Relaxed structures from a DFT study of Bi on In's site in In3AlAs4 (P-43m)

They can include metastable forms and reference structures, such as a clean host or a free molecule. Learned potentials proposed many of the starting structures, and made any amorphous part.

A periodic cell (Al6As24BiIn17, charge -2), relaxed in HSE06:
48
Lattice="-5.9727 -5.9727 5.9727 -5.9727 5.9727 5.9727 -5.9727 0 -11.9455" pbc="T T T"
As -7.781 0.902 -6.855
In -9.034 -2.859 -5.985
In -8.898 3.02 -5.911
Al -5.928 -0.076 -5.751
As -10.485 -4.629 -4.627
As -10.532 1.485 -4.536
As -4.496 1.469 -4.476
As -7.425 -1.505 -4.393
Bi -12.553 -3.601 -3.124
In -14.826 0.024 -3.075
In -5.985 2.998 -2.956
In -9.08 -0.026 -2.943
In -2.965 0.014 -2.947
In -11.977 2.954 -2.93
As -16.371 -1.476 -1.543
As -10.714 -1.461 -1.531
As -7.452 1.427 -1.455
As -4.548 -1.439 -1.414
As -13.433 1.458 -1.362
As -10.544 4.549 -1.388
In -9.093 -2.862 -0.063
Al -11.886 0.034 -0.01
Al -6.035 -0.007 -0.039
In -8.966 2.989 0.004
As -4.59 1.472 1.275
As -7.415 -1.469 1.408
As -7.41 4.563 1.427
As -13.337 -1.372 1.468
As -10.528 1.473 1.469
In -2.728 0.25 2.652
In -8.949 -0.003 2.94
In -5.935 2.993 2.91
In -5.931 -2.945 3.02
In -14.947 0.005 3.016
In -11.987 2.919 3.096
As -4.415 -1.283 4.346
As -7.381 1.462 4.448
As -7.347 -4.547 4.544
As -10.512 -1.396 4.525
As -13.453 1.427 4.639
Al -5.881 0.077 5.839
In -8.949 2.939 5.937
In -8.888 -2.921 5.956
Al -11.948 0.009 5.983
As -7.302 -1.307 7.259
As -7.318 4.448 7.301
As -10.518 1.441 7.408
Al -11.854 -0.087 11.849

A periodic cell (Al6As24BiIn17, charge -4), relaxed in HSE06:
48
Lattice="-5.9727 -5.9727 5.9727 -5.9727 5.9727 5.9727 -5.9727 0 -11.9455" pbc="T T T"
In -8.876 0.005 -8.841
As -7.17 1.429 -7.46
As -10.466 4.504 -7.373
As -10.467 -1.475 -7.346
In -8.825 2.883 -6.061
In -9.042 -3.148 -5.856
Al -6.026 -0.084 -5.915
Al -11.855 5.93 -5.919
As -7.471 -1.499 -4.482
As -4.553 1.329 -4.478
As -10.415 1.461 -4.504
As -13.377 4.53 -4.519
As -10.64 -4.565 -4.358
Bi -12.819 -2.379 -3.649
In -11.925 2.987 -2.968
In -5.994 -2.983 -2.929
In -14.651 -0.221 -2.895
In -9.074 -0.142 -2.869
In -2.955 -0.049 -2.912
In -5.952 2.97 -2.946
As -10.681 -1.605 -1.433
As -7.409 1.354 -1.436
As -10.475 4.502 -1.365
As -4.512 -1.496 -1.344
As -13.309 1.438 -1.35
In -9.05 -3.001 0.026
Al -6.008 -0.066 0.043
Al -11.837 -0.037 0.042
In -8.929 2.91 0.035
As -7.402 4.627 1.328
As -13.33 -1.484 1.429
As -4.536 1.302 1.44
As -7.47 -1.444 1.469
As -10.486 1.419 1.539
In -5.832 3.155 2.772
In -5.969 -2.959 2.989
In -14.933 -0.054 2.951
In -8.919 -0.007 3.144
As -7.255 1.671 4.324
As -7.328 -4.596 4.557
As -10.468 -1.55 4.647
As -13.404 1.416 4.563
Al -5.846 0.195 5.842
Al -11.869 0.062 5.951
In -8.888 2.845 6.036
In -8.725 -3.11 6.228
As -8.005 -0.432 6.441
As -10.476 1.384 7.551

A periodic cell (Al6As24BiIn17, charge -3, net moment 1 μB), relaxed in HSE06:
48
Lattice="-5.9727 -5.9727 5.9727 -5.9727 5.9727 5.9727 -5.9727 0 -11.9455" pbc="T T T"
In -8.878 0.007 -8.865
As -7.21 1.412 -7.425
As -10.476 -1.449 -7.35
Al -11.814 0.189 -6.033
In -8.818 2.892 -6.011
In -9.011 -3.098 -5.883
Al -6.001 -0.071 -5.9
As -7.458 -1.479 -4.477
As -4.551 1.363 -4.485
As -10.4 1.463 -4.476
As -13.35 4.541 -4.538
As -10.616 -4.55 -4.426
Bi -12.788 -2.619 -3.665
In -2.966 -0.051 -2.95
In -11.925 2.99 -2.975
In -5.993 -2.984 -2.934
In -14.761 -0.049 -2.912
In -9.054 -0.138 -2.844
As -10.677 -1.607 -1.44
As -16.393 -1.494 -1.438
As -4.512 -1.483 -1.367
As -7.397 1.371 -1.44
As -10.489 4.509 -1.37
As -13.293 1.439 -1.343
In -9.042 -2.982 0.024
Al -11.827 -0.052 0.048
Al -6.009 -0.064 0.026
Al -17.811 -0.043 0.001
In -8.93 2.917 0.019
As -7.394 4.596 1.341
As -4.551 1.291 1.441
As -13.345 -1.449 1.453
As -7.467 -1.432 1.462
As -10.492 1.432 1.524
In -5.87 3.091 2.809
In -11.922 -2.98 3.028
In -5.981 -2.93 2.996
In -14.943 -0.015 2.992
In -8.944 -0.005 3.111
As -7.274 1.599 4.383
As -7.322 -4.617 4.51
As -10.441 -1.552 4.647
As -13.392 1.427 4.58
Al -11.869 0.033 5.95
In -8.893 2.886 6.018
In -8.746 -3.176 6.19
As -7.989 -0.513 6.602
As -10.511 1.441 7.509

A periodic cell (Al6As24BiIn17, charge -1, net moment 1 μB), relaxed in HSE06:
48
Lattice="-5.9727 -5.9727 5.9727 -5.9727 5.9727 5.9727 -5.9727 0 -11.9455" pbc="T T T"
In -8.92 -0.057 -8.951
As -7.369 1.291 -7.356
In -8.918 2.919 -6.027
In -9.024 -3.055 -5.938
Al -6.021 -0.112 -5.914
As -10.587 -4.655 -4.589
As -10.514 1.429 -4.555
As -7.448 -1.521 -4.485
As -4.579 1.386 -4.534
Bi -11.978 -2.683 -2.965
In -8.962 -0.001 -2.989
In -2.995 -0.02 -2.996
In -11.955 2.968 -2.994
In -6.003 -2.992 -2.894
As -4.54 -1.429 -1.405
As -13.399 1.429 -1.437
As -7.389 1.436 -1.44
As -10.535 4.503 -1.415
As -10.402 -1.231 -1.199
In -8.973 -3.024 0.04
Al -5.972 0.002 0.002
In -8.977 2.948 -0.008
Al -11.992 0.062 0.081
As -13.404 -1.462 1.422
As -7.41 -1.431 1.438
As -4.494 1.389 1.412
As -7.425 4.541 1.387
As -10.553 1.483 1.493
In -5.953 2.985 2.875
In -11.951 -2.982 2.972
In -5.984 -2.984 2.98
In -14.996 -0.046 2.953
In -8.968 0.015 2.974
As -7.385 -4.585 4.515
As -4.538 -1.461 4.533
As -10.527 -1.427 4.513
As -13.442 1.388 4.54
As -7.386 1.489 4.454
As -4.514 4.46 4.47
In -8.964 -3.02 5.909
Al -5.953 0.067 5.869
Al -5.94 5.872 5.903
Al -11.969 0.001 5.953
In -8.961 2.95 5.958
As -7.526 -1.238 7.154
As -10.546 1.434 7.391
As -7.399 4.502 7.367
In -8.971 -0.003 8.936

A periodic cell (Al6As24BiIn17, charge +2), relaxed in DD-RSH-CAM:
48
Lattice="-5.9727 -5.9727 5.9727 -5.9727 5.9727 5.9727 -5.9727 0 -11.9455" pbc="T T T"
As -7.47 1.399 -7.365
In -8.917 -2.93 -6.01
Al -11.906 0.022 -5.998
Al -5.909 -0.001 -5.963
In -9 3.048 -5.934
As -10.446 -4.576 -4.579
As -7.365 -1.419 -4.563
As -10.515 1.426 -4.536
As -4.54 1.44 -4.529
Bi -11.945 -2.985 -2.986
In -8.904 0.027 -3.036
In -2.983 -0.009 -2.986
In -11.941 2.999 -2.988
In -5.968 2.985 -2.968
In -14.979 0.028 -2.936
As -10.449 -1.396 -1.394
As -4.538 -1.426 -1.434
As -13.368 1.428 -1.436
As -7.405 1.427 -1.425
As -10.508 4.535 -1.428
In -8.907 -3.049 0.032
Al -11.98 0.022 0.025
Al -5.979 -0.013 -0.015
Al -0.062 -0.002 -0.009
In -8.947 2.984 0.008
As -13.369 -1.426 1.441
As -7.402 -1.426 1.421
As -10.495 1.409 1.416
As -4.589 1.434 1.435
As -7.404 4.544 1.434
In -3.03 -0.022 2.92
In -5.972 -2.988 2.964
In -8.955 -0.02 2.988
In -11.905 2.985 2.967
In -6.007 2.985 3.004
In -14.883 -0.021 3.057
As -7.399 -4.53 4.529
As -4.545 -1.428 4.534
As -13.324 1.436 4.539
As -10.514 -1.424 4.553
As -7.418 1.41 4.559
As -4.577 4.556 4.562
In -9.01 -3.05 5.939
Al -11.937 -0.013 5.99
In -8.968 2.986 5.963
As -7.466 -1.398 7.366
As -10.506 1.426 7.397
As -7.407 4.534 7.404

A periodic cell (Al6As24BiIn17, charge +1, net moment 1 μB), relaxed in DD-RSH-CAM:
48
Lattice="-5.9727 -5.9727 5.9727 -5.9727 5.9727 5.9727 -5.9727 0 -11.9455" pbc="T T T"
As -7.486 1.343 -7.32
In -8.928 -2.953 -5.999
Al -5.93 -0.022 -5.948
In -8.987 3.023 -5.946
As -10.43 -4.629 -4.623
As -7.378 -1.437 -4.538
As -10.519 1.43 -4.536
As -4.535 1.434 -4.532
Bi -11.945 -2.994 -2.985
In -8.917 0.032 -3.018
In -2.984 -0.007 -2.987
In -11.942 2.993 -2.986
In -5.963 2.982 -2.978
As -10.428 -1.352 -1.354
As -4.533 -1.426 -1.423
As -13.365 1.431 -1.437
As -7.395 1.435 -1.425
As -10.506 4.536 -1.434
In -8.919 -3.013 0.033
Al -11.962 0.026 0.029
Al -5.973 -0.006 -0.006
In -8.954 2.982 0
As -13.36 -1.439 1.434
As -7.395 -1.419 1.439
As -10.507 1.433 1.431
As -4.56 1.434 1.426
As -7.409 4.545 1.424
In -3.024 -0.023 2.949
In -5.977 -2.989 2.978
In -14.889 -0.022 3.021
In -8.957 0.002 2.987
In -11.921 2.986 2.999
In -5.992 2.985 2.974
As -7.405 -4.538 4.531
As -10.521 -1.418 4.533
As -4.552 -1.438 4.54
As -13.353 1.432 4.547
As -7.406 1.432 4.541
As -4.564 4.537 4.538
In -8.996 -3.012 5.937
Al -5.952 0.026 5.945
Al -6.012 5.951 5.949
Al -11.943 -0.007 5.981
In -8.96 2.981 5.971
As -7.487 -1.354 7.329
As -10.518 1.435 7.399
As -7.407 4.533 7.406
In -8.996 0.032 8.991

A periodic cell (Al6As24BiIn17), relaxed in DD-RSH-CAM:
48
Lattice="-5.9727 -5.9727 5.9727 -5.9727 5.9727 5.9727 -5.9727 0 -11.9455" pbc="T T T"
As -7.499 1.278 -7.288
In -8.949 -2.991 -5.987
In -8.993 2.971 -5.968
Al -5.964 -0.053 -5.93
As -10.454 -4.663 -4.645
As -7.396 -1.471 -4.518
As -10.544 1.419 -4.539
As -4.548 1.418 -4.539
Bi -11.976 -2.997 -2.988
In -8.94 0.015 -3.009
In -3 -0.021 -2.996
In -11.956 2.987 -2.992
In -5.975 2.982 -2.997
As -4.543 -1.434 -1.415
As -13.375 1.424 -1.447
As -7.395 1.433 -1.439
As -10.52 4.535 -1.441
As -10.435 -1.329 -1.328
In -8.951 -3 0.024
Al -11.963 0.02 0.023
Al -5.981 -0.006 -0.005
In -8.975 2.967 -0.02
As -13.376 -1.461 1.409
As -7.404 -1.425 1.439
As -10.533 1.442 1.436
As -4.545 1.423 1.408
As -7.427 4.54 1.397
In -5.981 2.998 2.932
In -5.994 -2.996 2.981
In -14.911 -0.036 2.98
In -8.966 0.012 2.974
In -3.031 -0.038 2.969
In -11.942 2.967 3.028
As -7.418 -4.558 4.522
As -4.567 -1.459 4.544
As -10.537 -1.416 4.511
As -7.399 1.456 4.502
As -4.549 4.521 4.509
As -13.395 1.414 4.55
In -8.995 -2.996 5.922
Al -5.979 0.032 5.919
Al -5.994 5.93 5.922
Al -11.959 -0.007 5.965
In -8.957 2.972 5.969
As -7.504 -1.323 7.27
As -10.542 1.44 7.388
As -7.411 4.535 7.397
In -8.991 0.027 8.948

A periodic cell (Al6As24BiIn17, charge -2), relaxed in DD-RSH-CAM:
48
Lattice="-5.9727 -5.9727 5.9727 -5.9727 5.9727 5.9727 -5.9727 0 -11.9455" pbc="T T T"
As -7.78 0.895 -6.855
In -9.038 -2.853 -5.984
In -8.894 3.023 -5.914
Al -5.926 -0.076 -5.75
As -10.491 -4.624 -4.625
As -10.533 1.486 -4.541
As -4.497 1.469 -4.479
As -7.422 -1.503 -4.394
Bi -12.547 -3.591 -3.112
In -14.82 0.023 -3.076
In -5.985 2.998 -2.955
In -9.085 -0.03 -2.945
In -2.965 0.014 -2.946
In -11.978 2.952 -2.927
As -16.37 -1.472 -1.543
As -10.732 -1.466 -1.541
As -7.453 1.422 -1.456
As -4.551 -1.436 -1.411
As -13.436 1.456 -1.353
As -10.547 4.553 -1.387
In -9.099 -2.858 -0.07
Al -11.886 0.032 -0.014
Al -6.039 -0.009 -0.04
In -8.966 2.989 0.003
As -4.596 1.469 1.269
As -7.414 -1.472 1.404
As -7.408 4.565 1.424
As -13.333 -1.366 1.466
As -10.532 1.47 1.463
In -2.73 0.249 2.649
In -8.949 -0.005 2.938
In -5.935 2.992 2.91
In -5.931 -2.946 3.022
In -14.948 0.008 3.017
In -11.986 2.916 3.098
As -4.414 -1.276 4.342
As -10.512 -1.395 4.53
As -7.379 1.458 4.451
As -7.343 -4.55 4.551
As -13.453 1.424 4.646
Al -5.875 0.079 5.836
In -8.949 2.938 5.938
In -8.883 -2.921 5.963
Al -11.948 0.008 5.983
As -7.284 -1.307 7.261
As -7.313 4.45 7.298
As -10.52 1.437 7.408
Al -11.85 -0.086 11.85

A periodic cell (Al6As24BiIn17, charge -4), relaxed in DD-RSH-CAM:
48
Lattice="-5.9727 -5.9727 5.9727 -5.9727 5.9727 5.9727 -5.9727 0 -11.9455" pbc="T T T"
As -7.404 -1.437 -10.495
In -8.872 0.01 -8.837
As -7.149 1.439 -7.472
As -10.47 4.508 -7.366
As -10.466 -1.474 -7.342
In -8.819 2.881 -6.068
Al -6.029 -0.081 -5.919
In -9.047 -3.153 -5.85
As -7.471 -1.494 -4.488
As -4.557 1.323 -4.479
As -10.413 1.461 -4.506
As -10.653 -4.561 -4.345
Bi -12.804 -2.377 -3.65
In -11.926 2.989 -2.97
In -5.994 -2.98 -2.931
In -14.654 -0.218 -2.892
In -9.08 -0.149 -2.867
In -2.955 -0.052 -2.909
In -5.954 2.969 -2.947
As -10.696 -1.616 -1.437
As -7.409 1.348 -1.437
As -10.478 4.505 -1.361
As -4.513 -1.497 -1.337
As -13.306 1.438 -1.345
In -9.055 -3.005 0.025
Al -6.01 -0.068 0.041
Al -11.835 -0.04 0.039
In -8.928 2.908 0.036
Al -17.827 -0.039 0.059
As -7.402 4.634 1.322
As -13.328 -1.481 1.425
As -4.537 1.295 1.437
As -7.473 -1.441 1.465
As -10.489 1.413 1.538
In -5.827 3.16 2.767
In -5.971 -2.955 2.989
In -14.934 -0.054 2.952
In -8.92 -0.007 3.148
As -7.247 1.671 4.325
As -7.323 -4.598 4.559
As -13.402 1.415 4.564
As -10.471 -1.551 4.653
Al -5.843 0.195 5.844
Al -11.867 0.065 5.95
In -8.886 2.841 6.038
In -8.728 -3.111 6.226
As -8.005 -0.432 6.439
As -10.478 1.379 7.553

A periodic cell (Al6As24BiIn17, charge -3, net moment 1 μB), relaxed in DD-RSH-CAM:
48
Lattice="-5.9727 -5.9727 5.9727 -5.9727 5.9727 5.9727 -5.9727 0 -11.9455" pbc="T T T"
In -8.873 0.012 -8.863
As -7.19 1.421 -7.434
As -10.425 4.481 -7.403
As -10.475 -1.447 -7.347
Al -11.811 0.189 -6.032
In -8.813 2.89 -6.015
In -9.014 -3.101 -5.88
Al -6.002 -0.069 -5.903
As -7.458 -1.473 -4.482
As -4.556 1.359 -4.486
As -10.399 1.461 -4.478
As -13.35 4.547 -4.541
As -10.629 -4.545 -4.416
Bi -12.777 -2.611 -3.661
In -11.927 2.991 -2.977
In -5.993 -2.981 -2.935
In -14.759 -0.053 -2.908
In -2.966 -0.053 -2.948
In -9.059 -0.145 -2.842
As -10.693 -1.618 -1.445
As -4.513 -1.483 -1.361
As -7.397 1.365 -1.442
As -10.492 4.511 -1.367
As -13.289 1.437 -1.338
In -9.046 -2.984 0.022
Al -11.825 -0.055 0.045
Al -6.012 -0.066 0.025
Al -17.81 -0.04 0.005
In -8.929 2.915 0.019
As -7.393 4.602 1.335
As -13.345 -1.443 1.45
As -4.553 1.285 1.437
As -7.47 -1.43 1.458
As -10.495 1.427 1.522
In -5.866 3.096 2.803
In -11.924 -2.98 3.026
In -5.981 -2.928 2.995
In -14.945 -0.013 2.995
In -8.944 -0.006 3.115
As -7.266 1.598 4.383
As -7.318 -4.618 4.512
As -13.389 1.426 4.583
As -10.444 -1.554 4.653
Al -11.867 0.034 5.949
In -8.891 2.881 6.019
In -8.749 -3.176 6.189
As -7.989 -0.513 6.595
As -10.511 1.433 7.511

A periodic cell (Al6As24BiIn17, charge -1, net moment 1 μB), relaxed in DD-RSH-CAM:
48
Lattice="-5.9727 -5.9727 5.9727 -5.9727 5.9727 5.9727 -5.9727 0 -11.9455" pbc="T T T"
In -8.919 -0.056 -8.952
As -7.362 1.294 -7.358
In -8.918 2.921 -6.029
In -9.025 -3.052 -5.936
Al -6.02 -0.111 -5.916
As -10.594 -4.651 -4.586
As -10.516 1.428 -4.558
As -7.444 -1.518 -4.489
As -4.583 1.383 -4.536
Bi -11.977 -2.692 -2.967
In -8.964 -0.003 -2.991
In -2.995 -0.019 -2.996
In -11.955 2.97 -2.994
In -6.002 -2.992 -2.892
As -4.542 -1.426 -1.401
As -13.397 1.428 -1.434
As -7.387 1.432 -1.439
As -10.537 4.506 -1.412
As -10.407 -1.233 -1.198
In -8.973 -3.027 0.041
Al -5.972 0.004 0.002
In -8.977 2.947 -0.008
Al -11.994 0.062 0.08
As -13.403 -1.459 1.42
As -7.408 -1.428 1.434
As -4.496 1.386 1.411
As -7.424 4.544 1.383
As -10.557 1.48 1.49
In -5.954 2.986 2.874
In -11.951 -2.981 2.973
In -5.984 -2.983 2.979
In -14.997 -0.045 2.954
In -8.968 0.016 2.974
As -7.38 -4.588 4.517
As -4.54 -1.458 4.536
As -10.529 -1.424 4.517
As -13.44 1.385 4.541
As -7.382 1.486 4.457
As -4.518 4.464 4.474
In -8.964 -3.023 5.909
Al -5.951 0.067 5.87
Al -5.941 5.874 5.906
Al -11.969 0.001 5.953
In -8.961 2.949 5.958
As -7.521 -1.24 7.153
As -10.548 1.43 7.39
As -7.397 4.504 7.364
In -8.97 -0.005 8.938
